Relaxed structures from a DFT study of the Al vacancy at the perfect basal screw dislocation in AlN (P63mc)

They can include metastable forms and reference structures, such as a clean host or a free molecule. Learned potentials proposed many of the starting structures, and made any amorphous part.

The defect in the dipole's cell (Al287N288, charge +1), relaxed in r2SCAN:
575
Lattice="16.2484 -14.9327 1.5532 16.1962 14.9327 -1.5536 0 0 12.4276" pbc="T T T"
Al 10.129 7.749 -0.653
N 22.724 7.198 -0.607
Al 22.719 5.309 -0.513
N 11.927 7.182 -0.463
Al 20.93 7.784 -0.462
Al 11.925 10.232 -0.481
N 20.931 4.705 -0.367
Al 11.941 5.284 -0.408
N 17.331 7.18 -0.37
Al 15.538 7.766 -0.374
N 15.543 9.661 -0.372
N 20.938 9.677 -0.444
Al 17.339 10.253 -0.355
N 15.536 4.692 -0.297
Al 17.328 5.285 -0.305
N 17.341 12.148 -0.277
Al 15.557 12.738 -0.254
N 11.924 2.197 -0.182
N 17.312 2.2 -0.155
Al 15.523 2.794 -0.158
Al 20.913 2.806 -0.241
Al 17.325 0.301 0.031
N 15.546 -0.296 0.086
N 20.965 -0.286 0.089
Al 11.954 0.293 0.148
Al 22.763 0.32 0.108
Al 15.548 -2.195 0.241
N 3.779 2.204 0.192
Al 20.938 -2.191 0.289
Al 29.092 2.82 0.285
N 11.959 -2.8 0.361
N 10.2 -0.304 0.353
Al 22.735 -4.677 0.53
N 22.728 -2.764 0.453
Al 10.176 -2.19 0.516
Al 7.441 2.793 0.506
N 25.43 2.222 0.62
N 7.436 4.692 0.559
N 10.158 -5.268 0.666
Al 25.439 5.27 0.758
N 26.382 -5.282 0.85
Al 26.333 -2.292 0.93
Al 9.22 5.278 0.926
N 9.206 7.187 0.896
Al 23.641 7.781 0.922
Al 6.537 -4.66 0.957
N 6.527 -2.763 0.979
N 23.641 4.698 1.025
Al 23.674 2.794 1.082
N 20.025 7.189 1.105
Al 12.841 7.765 1.094
N 12.845 9.67 1.077
Al 20.032 10.26 1.127
N 28.151 -2.764 1.19
Al 4.74 -2.192 1.187
N 9.178 2.195 1.219
N 12.845 4.695 1.174
Al 14.638 5.283 1.24
Al 20.017 5.298 1.179
N 14.633 7.181 1.18
Al 18.231 7.772 1.177
N 18.238 9.665 1.19
Al 14.652 10.24 1.182
Al 6.49 0.33 1.313
N 19.986 2.203 1.334
N 18.227 4.698 1.256
N 14.659 12.133 1.28
Al 18.245 12.741 1.287
N 4.731 -0.295 1.387
N 14.622 2.198 1.413
Al 12.835 2.797 1.356
Al 18.202 2.802 1.377
N 31.833 -0.296 1.479
Al 1.163 0.306 1.486
Al 28.428 0.362 1.538
N 18.207 -0.3 1.604
Al 14.641 0.296 1.625
Al 19.969 0.309 1.559
N 14.672 -12.732 1.74
Al 18.248 -12.13 1.722
N 12.866 -0.301 1.717
N 14.651 -2.79 1.816
N 20.02 -2.8 1.834
Al 18.23 -2.2 1.777
N 23.695 -0.294 1.833
Al 4.685 2.809 1.784
N 18.251 -10.234 1.858
Al 14.667 -9.644 1.906
Al 20.044 -9.643 1.921
N 14.653 -7.754 1.941
Al 18.243 -7.166 1.922
N 18.24 -5.273 1.894
Al 14.65 -4.686 1.919
Al 20.032 -4.695 1.932
Al 12.86 -2.197 1.882
Al 9.224 0.279 1.898
N 6.442 2.187 1.935
N 28.174 2.192 1.852
N 12.873 -10.236 2.015
N 20.039 -7.75 1.986
Al 12.857 -7.169 2.041
N 12.859 -5.278 2.029
Al 23.623 -2.203 2.029
N 23.634 -5.302 2.113
N 9.238 -2.773 2.118
N 26.811 -0.551 2.051
Al 26.357 2.732 2.142
Al 6.498 5.265 2.103
Al 23.643 -7.197 2.179
Al 9.247 -4.672 2.231
N 9.233 -7.76 2.259
N 26.363 4.643 2.28
Al 25.417 -4.761 2.364
N 25.378 -2.878 2.406
N 7.452 -5.253 2.489
Al 7.459 -2.181 2.52
N 10.154 4.695 2.527
N 22.724 7.183 2.495
Al 10.129 7.766 2.464
Al 22.719 5.289 2.575
N 11.925 7.192 2.64
Al 20.931 7.778 2.644
Al 11.95 10.221 2.63
N 3.834 -2.779 2.74
N 7.506 -0.284 2.724
N 22.643 2.18 2.72
N 20.921 4.71 2.736
Al 11.94 5.289 2.698
N 17.331 7.18 2.738
Al 15.538 7.764 2.736
N 15.546 9.657 2.736
N 20.94 9.673 2.664
Al 29.142 -2.195 2.783
Al 10.15 2.805 2.758
Al 20.875 2.824 2.849
N 15.535 4.691 2.809
Al 17.327 5.286 2.803
Al 17.342 10.251 2.753
N 17.348 12.145 2.83
N 11.925 2.197 2.925
Al 15.566 12.734 2.859
N 2.055 -0.293 3.013
N 29.258 -0.307 3.048
Al 3.83 0.315 2.991
N 17.31 2.198 2.955
Al 15.52 2.793 2.951
Al 17.315 0.298 3.146
Al 22.471 0.308 3.098
Al 30.996 0.31 3.078
N 15.538 -0.297 3.197
N 20.792 -0.335 3.161
N 17.356 -12.73 3.261
Al 15.574 -12.128 3.303
N 17.336 -2.788 3.347
N 26.613 -0.501 3.34
Al 11.955 0.294 3.256
N 3.784 2.205 3.301
N 15.562 -10.239 3.444
Al 17.355 -9.644 3.422
Al 17.34 -4.684 3.441
Al 15.543 -2.196 3.351
Al 20.898 -2.234 3.394
Al 24.86 0.322 3.364
Al 29.074 2.794 3.419
N 20.949 -10.227 3.475
N 17.346 -7.752 3.474
Al 15.55 -7.167 3.493
N 15.549 -5.274 3.475
N 20.935 -5.281 3.511
N 11.958 -2.8 3.47
N 10.2 -0.304 3.46
Al 11.951 -9.666 3.601
N 11.942 -7.771 3.606
Al 20.942 -7.176 3.555
Al 11.954 -4.692 3.588
Al 22.724 -4.701 3.642
N 22.694 -2.809 3.562
Al 10.176 -2.189 3.623
Al 7.443 2.792 3.615
N 22.739 -7.77 3.719
N 7.438 4.691 3.668
Al 10.149 -7.171 3.786
N 10.158 -5.273 3.773
N 25.357 2.104 3.756
Al 25.436 5.248 3.851
N 26.382 -5.244 3.963
Al 26.351 -2.471 3.964
Al 9.222 5.279 4.033
N 9.21 7.186 4.001
Al 23.641 7.773 4.022
Al 6.538 -4.662 4.064
N 6.529 -2.765 4.086
N 23.633 4.68 4.122
Al 23.578 2.797 4.202
N 20.024 7.19 4.212
Al 12.842 7.76 4.205
N 12.851 9.655 4.183
Al 20.032 10.259 4.234
N 28.173 -2.782 4.279
Al 4.741 -2.193 4.295
N 9.179 2.194 4.325
N 12.845 4.696 4.279
Al 14.639 5.281 4.349
Al 20.014 5.3 4.288
N 14.635 7.177 4.289
Al 18.23 7.772 4.286
N 18.237 9.665 4.3
Al 14.651 10.241 4.291
Al 6.491 0.33 4.422
N 19.99 2.198 4.441
N 18.226 4.696 4.363
N 14.657 12.132 4.379
Al 18.243 12.74 4.397
N 4.733 -0.296 4.498
N 14.622 2.199 4.523
Al 12.835 2.798 4.464
Al 18.202 2.8 4.487
N 23.615 -0.289 4.647
N 31.858 -0.303 4.599
Al 1.176 0.307 4.602
Al 28.29 0.278 4.579
N 18.198 -0.3 4.728
Al 14.641 0.297 4.738
Al 19.957 0.304 4.698
Al 18.253 -12.128 4.834
N 12.867 -0.301 4.826
N 14.673 -12.729 4.851
N 14.649 -2.792 4.927
Al 18.223 -2.2 4.893
N 28.102 2.135 4.948
Al 4.688 2.81 4.893
N 18.253 -10.233 4.968
Al 14.66 -9.654 5.016
Al 20.045 -9.641 5.031
N 14.646 -7.762 5.049
Al 18.243 -7.165 5.033
N 18.239 -5.272 5.005
Al 14.647 -4.689 5.028
Al 20.031 -4.693 5.049
N 20.014 -2.797 4.96
Al 12.86 -2.197 4.991
Al 9.226 0.279 5.006
N 6.443 2.185 5.043
N 12.865 -10.261 5.13
N 20.039 -7.749 5.1
Al 12.849 -7.181 5.148
N 12.856 -5.287 5.135
Al 23.645 -2.193 5.091
N 23.659 -5.281 5.223
N 9.238 -2.775 5.225
Al 6.502 5.271 5.21
Al 23.655 -7.182 5.291
Al 9.247 -4.673 5.336
Al 26.31 2.698 5.307
N 9.233 -7.781 5.36
N 26.339 4.611 5.378
Al 25.439 -4.704 5.508
N 25.426 -2.782 5.511
N 7.454 -5.259 5.593
Al 7.459 -2.181 5.628
N 10.154 4.692 5.633
N 22.723 7.188 5.596
Al 10.128 7.769 5.573
Al 22.712 5.299 5.679
N 11.925 7.186 5.749
Al 11.949 10.223 5.739
N 3.833 -2.78 5.848
N 7.508 -0.285 5.832
N 22.669 2.207 5.828
N 20.921 4.706 5.839
Al 11.94 5.287 5.806
N 17.331 7.179 5.845
Al 15.537 7.764 5.845
Al 20.93 7.781 5.75
N 15.542 9.658 5.846
N 20.939 9.674 5.771
Al 29.123 -2.206 5.9
Al 10.15 2.804 5.865
N 15.537 4.69 5.917
Al 17.328 5.285 5.912
Al 17.336 10.253 5.861
N 17.337 12.148 5.937
N 11.925 2.197 6.033
Al 20.885 2.813 5.958
Al 15.548 12.735 5.963
N 2.055 -0.295 6.13
N 29.195 -0.322 6.078
Al 3.829 0.314 6.103
Al 22.665 0.326 6.15
N 17.315 2.2 6.067
Al 15.524 2.793 6.06
N 20.913 -0.299 6.244
Al 30.941 0.298 6.156
N 15.542 -0.296 6.31
Al 17.319 0.301 6.266
N 17.357 -12.729 6.369
Al 15.571 -12.13 6.415
Al 11.956 0.294 6.364
N 3.784 2.205 6.408
Al 17.354 -9.644 6.531
N 17.335 -2.786 6.461
Al 15.544 -2.195 6.461
Al 20.937 -2.203 6.493
Al 29.044 2.776 6.522
N 15.562 -10.241 6.552
N 20.954 -10.225 6.584
N 17.345 -7.752 6.583
Al 15.548 -7.17 6.599
N 15.549 -5.276 6.582
N 20.952 -5.27 6.617
Al 17.34 -4.683 6.551
N 11.958 -2.802 6.577
N 10.202 -0.305 6.568
Al 11.934 -9.68 6.706
N 11.934 -7.782 6.712
Al 20.95 -7.169 6.664
Al 11.952 -4.693 6.693
Al 22.741 -4.677 6.746
N 22.735 -2.775 6.653
Al 10.177 -2.189 6.73
Al 7.442 2.791 6.722
N 22.747 -7.761 6.827
N 7.437 4.688 6.773
Al 10.145 -7.175 6.889
N 10.156 -5.277 6.877
N 26.652 -0.426 7.04
N 25.334 2.253 6.981
Al 25.43 5.25 6.962
N 26.384 -5.258 7.072
Al 26.439 -2.226 7.121
Al 9.22 5.277 7.138
N 9.209 7.178 7.107
Al 23.64 7.773 7.129
Al 6.538 -4.665 7.169
N 6.528 -2.767 7.192
N 23.616 4.726 7.235
Al 25.192 0.455 7.288
Al 23.561 2.856 7.328
N 20.025 7.19 7.319
Al 12.842 7.756 7.315
N 12.851 9.641 7.3
Al 20.029 10.261 7.34
N 28.217 -2.837 7.394
Al 4.74 -2.194 7.402
N 9.178 2.192 7.432
N 12.846 4.694 7.387
Al 20.019 5.298 7.396
N 14.636 7.173 7.397
Al 18.23 7.773 7.392
N 18.234 9.667 7.406
Al 14.64 10.244 7.4
Al 6.49 0.33 7.53
N 18.231 4.695 7.471
Al 14.64 5.279 7.456
N 14.646 12.139 7.494
Al 18.235 12.741 7.502
N 4.733 -0.298 7.607
N 14.625 2.199 7.632
N 20.008 2.202 7.551
Al 12.836 2.798 7.572
Al 18.216 2.797 7.597
N 31.809 -0.3 7.695
Al 1.144 0.303 7.705
Al 28.215 0.269 7.659
N 18.245 -0.293 7.828
N 23.602 -0.279 7.777
Al 14.645 0.298 7.848
Al 20.028 0.306 7.791
N 14.647 -12.736 7.946
Al 18.253 -12.13 7.942
N 12.87 -0.3 7.934
N 14.65 -2.791 8.035
Al 18.244 -2.193 7.995
Al 4.687 2.81 8
N 18.255 -10.234 8.074
Al 14.651 -9.658 8.119
Al 20.046 -9.639 8.137
Al 18.247 -7.161 8.138
N 18.249 -5.266 8.11
Al 14.648 -4.687 8.134
N 20.039 -2.78 8.058
Al 12.861 -2.197 8.098
Al 9.224 0.278 8.112
N 6.442 2.184 8.15
N 28.112 2.176 8.072
N 12.854 -10.266 8.226
N 14.644 -7.764 8.155
N 20.043 -7.746 8.204
Al 12.849 -7.178 8.249
N 12.857 -5.285 8.238
Al 20.042 -4.679 8.152
Al 23.685 -2.188 8.207
N 23.675 -5.258 8.328
N 9.238 -2.774 8.331
Al 6.501 5.272 8.312
Al 23.664 -7.165 8.397
Al 9.246 -4.672 8.441
N 9.235 -7.778 8.463
Al 26.345 2.785 8.488
N 26.348 4.676 8.506
Al 25.467 -4.655 8.607
N 7.454 -5.259 8.699
N 25.467 -2.743 8.653
Al 7.458 -2.181 8.733
N 10.153 4.69 8.739
N 22.721 7.204 8.709
Al 10.127 7.764 8.672
Al 22.709 5.319 8.799
Al 11.939 10.229 8.839
N 7.508 -0.285 8.939
Al 11.939 5.285 8.914
N 11.924 7.183 8.86
Al 20.927 7.785 8.858
N 20.937 9.678 8.877
N 3.827 -2.778 8.954
Al 29.1 -2.21 8.996
N 22.688 2.222 8.952
Al 10.15 2.803 8.971
N 15.54 4.689 9.025
N 20.925 4.709 8.95
Al 17.331 5.284 9.019
N 17.331 7.18 8.952
Al 15.537 7.767 8.951
N 15.538 9.662 8.955
Al 17.333 10.254 8.968
N 17.331 12.151 9.047
N 11.924 2.196 9.139
Al 20.9 2.813 9.075
Al 15.54 12.736 9.069
N 2.041 -0.294 9.229
N 29.118 -0.31 9.212
Al 3.819 0.313 9.205
N 17.323 2.199 9.172
Al 15.53 2.792 9.167
Al 22.716 0.34 9.327
Al 30.891 0.293 9.262
N 15.559 -0.294 9.414
N 20.951 -0.288 9.369
Al 17.346 0.3 9.366
N 17.347 -12.732 9.47
Al 15.56 -12.137 9.512
Al 11.954 0.293 9.47
N 3.778 2.204 9.512
Al 17.352 -9.645 9.633
N 17.347 -2.781 9.563
Al 15.552 -2.193 9.565
Al 20.952 -2.189 9.599
Al 29.069 2.8 9.614
N 15.559 -10.244 9.653
N 20.953 -10.226 9.689
N 17.346 -7.751 9.686
Al 15.551 -7.166 9.701
N 15.554 -5.272 9.686
N 20.956 -5.265 9.721
Al 17.346 -4.678 9.654
N 11.958 -2.8 9.682
N 10.2 -0.305 9.674
Al 11.946 -9.659 9.811
N 11.941 -7.765 9.817
Al 20.951 -7.165 9.768
Al 11.953 -4.69 9.797
Al 22.747 -4.672 9.849
N 22.746 -2.768 9.76
Al 10.176 -2.19 9.837
Al 7.441 2.791 9.826
N 22.747 -7.76 9.926
N 7.435 4.688 9.877
Al 10.148 -7.166 9.991
N 10.157 -5.27 9.982
N 25.371 2.239 10.112
Al 25.433 5.301 10.073
N 26.382 -5.268 10.176
Al 9.218 5.275 10.242
N 9.205 7.177 10.212
Al 23.636 7.787 10.241
Al 6.537 -4.663 10.275
N 6.526 -2.765 10.297
Al 26.421 -2.178 10.308
N 23.63 4.74 10.345
Al 23.596 2.867 10.44
N 20.027 7.19 10.427
Al 12.839 7.763 10.42
N 12.842 9.659 10.413
Al 20.03 10.262 10.447
N 28.201 -2.83 10.507
Al 4.738 -2.193 10.507
N 9.177 2.194 10.539
N 12.846 4.692 10.494
Al 20.022 5.297 10.506
N 14.632 7.178 10.502
Al 18.231 7.773 10.499
N 18.236 9.667 10.511
Al 14.637 10.25 10.507
Al 6.488 0.33 10.635
N 18.233 4.695 10.579
Al 14.638 5.281 10.561
N 14.631 12.149 10.609
Al 18.239 12.742 10.606
N 4.729 -0.296 10.709
N 14.623 2.198 10.734
N 20.014 2.204 10.664
Al 12.836 2.796 10.676
Al 18.221 2.796 10.704
N 26.618 -0.447 10.822
N 31.797 -0.297 10.796
Al 1.138 0.303 10.805
Al 28.233 0.316 10.83
N 18.261 -0.289 10.939
Al 14.644 0.297 10.947
Al 20.053 0.309 10.908
Al 18.247 -12.132 11.043
N 12.869 -0.3 11.038
N 23.613 -0.282 10.974
Al 25.232 0.587 10.993
N 14.655 -12.737 11.052
N 14.652 -2.789 11.136
Al 18.249 -2.19 11.101
Al 4.683 2.808 11.104
N 18.252 -10.235 11.178
Al 14.662 -9.647 11.222
Al 20.044 -9.641 11.241
Al 18.247 -7.161 11.242
N 18.251 -5.265 11.214
Al 14.651 -4.684 11.238
N 20.045 -2.775 11.163
Al 12.861 -2.197 11.203
Al 9.223 0.278 11.218
N 28.159 2.226 11.174
N 12.871 -10.24 11.328
N 14.651 -7.755 11.26
N 20.042 -7.748 11.306
N 12.859 -5.276 11.343
Al 20.044 -4.677 11.256
Al 23.664 -2.188 11.325
N 6.44 2.185 11.256
Al 12.857 -7.166 11.353
N 23.655 -5.275 11.437
N 9.238 -2.774 11.438
Al 6.498 5.263 11.418
Al 23.654 -7.178 11.502
N 9.232 -7.741 11.57
Al 9.247 -4.673 11.55
Al 26.402 2.878 11.567
N 26.377 4.747 11.595
Al 25.447 -4.705 11.701
N 7.451 -5.249 11.809
N 25.416 -2.812 11.78
Al 7.458 -2.182 11.839
N 10.152 4.695 11.847
N 7.506 -0.285 12.044
N 3.83 -2.777 12.06
Al 29.089 -2.184 12.086
N 22.693 2.197 12.06
Al 10.149 2.805 12.078
N 2.043 -0.293 12.329
Al 3.822 0.314 12.309
N 29.156 -0.288 12.367
Al 30.937 0.303 12.379
N 17.348 -12.732 12.577
Al 15.565 -12.134 12.615
Al 17.353 -9.645 12.739
N 17.341 -2.786 12.661
N 15.56 -10.24 12.76
N 20.949 -10.229 12.795
N 17.347 -7.751 12.791
Al 15.552 -7.163 12.809
N 15.552 -5.271 12.793
N 20.949 -5.272 12.826
Al 17.344 -4.681 12.758
Al 11.972 -9.63 12.912
N 11.953 -7.744 12.923
Al 20.947 -7.171 12.872
Al 11.954 -4.692 12.906
N 22.739 -7.773 13.031
Al 10.152 -7.167 13.107
